First-principles data

MACE-MPA-0 (machine-learned potential) run on Ni3AuCu2In2 (Amm2) finished: modulus of rigidity (Hill average) = 35.69 GPa, Young's modulus E in the Hill approximation = 97.21 GPa, Poisson's ratio from the Hill-averaged bulk and shear moduli = 0.362, longitudinal wave speed cL in a polycrystal = 3.983 km s⁻¹, vt (polycrystal) = 1.853 km s⁻¹, Debye temperature from elastic constants = 254.4 K
PBEsol run on Li2CdSiS2Se2 (C2) finished: orientationally averaged effective hole mass (harmonic average) = 1.314 mₑ, modulus of rigidity (Hill average) = 16.77 GPa, Young's modulus E in the Hill approximation = 44.38 GPa, Poisson's ratio from the Hill-averaged bulk and shear moduli = 0.323, longitudinal wave speed cL in a polycrystal = 4.215 km s⁻¹
HSE06 run on Ca2MgMoO6 (calcium magnesium molybdenum oxide) (C2/m) finished: calculated lowest direct band-gap energy E_dir = 3.745 eV, median optical transition energy E_med = 8.918 eV
PET-OMat-S (machine-learned potential) run on Nb5C4N (R-3m) finished: single-crystal elastic constant C44 = 166.9 GPa, Poisson's ratio from the Hill-averaged bulk and shear moduli = 0.277, longitudinal wave speed cL in a polycrystal = 7.868 km s⁻¹, vt (polycrystal) = 4.372 km s⁻¹, Debye temperature from elastic constants = 644.4 K
OFR2 run on VCrGaC (vanadium chromium gallium carbide) (P-3m1) finished: density of states within about 0.2 eV of the Fermi energy = 0.561 states/eV per atom
vdW-DF2 run on SrZnO2 (strontium zinc oxide) (R-3m) (remark: without LO-TO splitting) finished: highest phonon wavenumber at q = 0 (without LO–TO splitting) = 684 1/cm
r²SCAN run on Ti4CdSiC2 (P-6m2), on the lattice of Ti4InSiC2 finished: density of states within about 0.2 eV of the Fermi energy = 0.399 states/eV per atom, modulus of rigidity (Hill average) = 97.62 GPa, Young's modulus E in the Hill approximation = 238.9 GPa, single-crystal elastic constant C11 = 291.9 GPa, single-crystal elastic constant C12 = 74.60 GPa, single-crystal elastic constant C13 = 70.86 GPa
LDA run on CsHfCl3 (cesium hafnium chloride) (P6_3/mmc) (remark: without LO-TO splitting) finished: highest phonon wavenumber at q = 0 (without LO–TO splitting) = 285 1/cm
PBEsol run on BaVMnP2 (barium vanadium manganese phosphide) (I-4m2), (001)-plane biaxial strain: -1.5% (remark: doubtful) finished: net magnetization = 0.21 μB per atom
r²SCAN run on ordered MgS0.25Te0.75 (P3m1) finished: mean atomic volume = 30.7 Å3/atom
r2SCAN+rVV10 run on TiMoS3Se (R3m) finished: density of states within about 0.2 eV of the Fermi energy = 0.344 states/eV per atom
PBEsol run on cubic BaTiO3, 16 GPa finished: conduction-band effective mass = 0.52 mₑ [observed: BaTiO3 (phase not stated) at ambient pressure: electron mass 10 m_e (smallest effective mass, slightly oxygen-deficient)]